First-principles data

With DFT-PBEsol, we obtain for the Ba_K defect in tetragonal potassium niobate (KNbO3) in #99 (1 of 8 replaced) (remark: doubtful) a substitution energy of -2.5 eV.